{"compound": "Si-terminated ZrSi2(021) surface with one Si atom at 5.3 Å depth replaced by As", "system": "in the c < a < b setting", "method": "rev-vdW-DF2", "remark": "this method missed its lab check on pure metals", "E_subst for As replacing Si, with μ(As) = E(AsH3, gas) − (3/2)E(H2, gas) and μ(Si) = E(solid Si) per atom [eV]": -0.97}
{"compound": "a free-standing (111) film of 5 cation layers cut from cubic (Fm-3m) ZrO2", "system": "with 2 × (O replaced by NH) on each face per 45 Å² cell", "method": "r2SCAN+rVV10", "remark": "not checked against measurements; the film left that phase as it relaxed, and what it became depends on the search; sensitive to the arrangement of H; the k-mesh can miss a band edge", "IP (average of both sides) [eV]": 5.53, "electron affinity χ (two-surface average) [eV]": 2.05, "computed energy band gap (counting any surface states) [eV]": 3.48}
{"compound": "SiH3Cl adsorbed on the Si-terminated (011) surface of MnP-type RhSi (axes b < a < c) with 15.2 F per nm² adsorbed beforehand", "system": "slab cell with a surface area of 1.58 nm²", "method": "RPBE//rev-vdW-DF2", "remark": "the same calculation in rev-vdW-DF2 missed its lab check on clean surfaces; the surface itself rearranges; the layer rearranges into a lower form than its reference; an adsorbed state may be short-lived; the layer has a lower arrangement that the search missed; may include a further rebuilding of the surface; the layer is metastable", "chemisorption or physisorption energy (negative if bound) [eV]": 0.12}
{"compound": "a-InGaO (In:Ga = 2:1)", "system": "In atom (bonded to 5 O; 3.60 Å from the defect) at interstitial H (charge -1; as a hydroxyl; nearest metals In at 2.8 Å, In at 2.8 Å, In at 3.0 Å, In at 3.0 Å and In at 3.2 Å)", "method": "HSE06 on r2SCAN geometries", "remark": "such values missed their lab check, which had only other elements; a learned potential made the glass; metals trap two of the electrons, and in HSE06 such forms are almost never as stable as charge +1; includes a lasting rearrangement of the glass", "C_Q(¹¹⁵In) [MHz]": 152}
{"compound": "ZrSiO4", "space_group": "I4_1/amd", "system": "N incorporated on the O sublattice adjacent to N incorporated on the O sublattice, energetically preferred configuration in each charge state", "method": "HSE06", "remark": "the pair may not be bound; not checked against measurements", "shift of the defect formation energy on -1.5% hydrostatic volume change, q = -2, Fermi level pinned at the valence band maximum [meV]": 162, "shift of the defect formation energy on +1.5% hydrostatic volume change, q = -2, Fermi level pinned at the valence band maximum [meV]": -166, "ΔE_form (-2% biaxial strain, (001) plane, q = -2, EF at VBM) [meV]": 207, "ΔE_form (+2% biaxial strain, (001) plane, q = -2, EF at VBM) [meV]": -224, "formation enthalpy change of the defect in charge state -2 with uniaxial loading along [100] to -1% strain, preferred orientation, Fermi energy at the valence-band edge [meV]": 48, "formation enthalpy change of the defect in charge state -2 with uniaxial loading along [100] to +1% strain, preferred orientation, Fermi energy at the valence-band edge [meV]": -52}
{"compound": "Cu-doped Σ11(113)[1-10] symmetric tilt grain boundary in bcc Mo", "system": "substituted for Mo, areal solute concentration 1.01 atoms/nm²", "method": "r2SCAN + Landauer transport", "remark": "this method missed its lab check on pure metals' clean boundaries; may not be converged", "RA_doped − RA_clean [fΩ m²]": 0.037, "resistance-area product [fΩ m²]": 0.895, "mean electron reflectance [%]": 52.2, "ballistic Landauer conductance per unit area [×10¹⁵ S/m²]": 0.5831}
{"compound": "ZnGaInO4", "space_group": "P2/m", "system": "Hf incorporated on the In sublattice adjacent to antisite Zn on the Ga sublattice, Ga and Zn ordered in rows, charge +1, spin 1/2, on the In site with 6 O at a mean 2.19 Å, about Cs symmetry, nucleus: O with 3 Zn at 1.97 to 1.98 Å and 1 Ga at 1.99 Å, 2.65 Å from the atom with the most spin", "method": "r2SCAN on HSE06 geometries", "CQ(¹⁷O) [MHz]": -1.84, "atomic spin population (Voronoi partitioning) [electrons]": 0.081}
{"compound": "adsorbate-free Ru(0001)", "system": "band of the umbrella of CH3 bonded to Si (one mode per cell) at the reacting site before the step SiMe3* → SiMe2* + Me* (earlier: SiMe3(NMe2) dissociates at its bond to NMe2), 1.0 nm² per periodic cell", "method": "r2SCAN+rVV10", "remark": "such values missed their lab check in r2SCAN+rVV10", "harmonic vibrational wavenumber ν̃ [cm-1]": 1234, "ν̃_harm with H replaced by ²H [cm-1]": 966}